First-principles data

AlRu2Mo, (110)-cut slab, ca. 8 Å thick, outermost ruthenium exchanged for platinum | PBEsol | density of states within about 0.2 eV of the Fermi level: 0.661 states/eV per atom
tetragonal HgPbCdMgSe4 (I-4, tetragonal) | PBEsol (remark: doubtful) | mean electron mass: 0.61 electron masses
monoclinic InZnAgSe3 (Cm, monoclinic), Pb at the In position, 1 of 6 replaced | r2SCAN | lattice constant a: 13.98 Å | lattice constant b: 4.188 Å | lattice constant c: 6.026 Å | mean distance from the doped site to its 4 nearest neighbours: 2.805 Å | change in volume per atom: 1.312 %
tetragonal Al6Ag (I4/mmm, tetragonal) | PBEsol (remark: without LO-TO splitting) | top optical phonon: 326 cm⁻¹
FeAl (Pm-3m), W substituting for Al, 1 in 16 | PBEsol+DMFT | largest lasting moment of a d shell in the paramagnet: 0.607 μB | largest instantaneous moment of a d shell: 1.730 μB
tetragonal InPtMg (I4mm, tetragonal) | HSE06 | density of states within about 0.2 eV of the Fermi level: 0.258 states/eV per atom | mean Fermi velocity: 10.06 10⁵ m/s
rhombohedral Ti2Hf2C3N (R-3m, rhombohedral) | MACE-MPA-0 (machine-learned potential) | lowest optical phonon at the zone centre (negative if imaginary): 111.1 cm⁻¹
monoclinic Al2Pd5Pu (C2/m, monoclinic), Sc at the Pu position, 1 of 4 replaced | PBEsol | substitution energy: -1.13 eV
CdHgAsBr (Pmma) | SG4 | calculated band gap: 1.03 eV
orthorhombic Sn3Au6In2Sr4Ge5 (Fmm2, orthorhombic) | r2SCAN+SOC | calculated band gap: 0.00 eV
orthorhombic LaCaSi2 (Cmcm, orthorhombic) | HSE06 (remark: doubtful: it includes the strain energy of another functional's geometry) | energy of formation: -0.67 eV per atom
VPt3S2Se6 (Pm), sheet, 2 layers | HSE12s (remark: doubtful) | calculated band gap: 0.51 eV
CuCrGeS4 (C2/m) | PBEsol+SOC | largest spin moment on one atom: 2.627 μB | largest orbital moment on one atom, in size: 0.021 μB
ZrTiSi2O8 (Cm), Ta substituting for Ti, 1 in 4 | r2SCAN+D3(BJ)-ATM | net spin moment of the cell: 1 μB | largest spin moment on one atom: 0.479 μB
monoclinic GaIn2PAs2 (Pm, monoclinic), S at the As position (site 4 of 4), 1 of 8 replaced | r2SCAN+rVV10 (remark: doubtful) | substitution energy: -0.21 eV
Pb8Mg2TeS5Se4 (Amm2) | WC (remark: doubtful: it includes the strain energy of another functional's geometry) | energy of mixing from Pb4MgS3Se2 and Pb4MgTe3Se2 in the I4mm structure: 22.08 meV/atom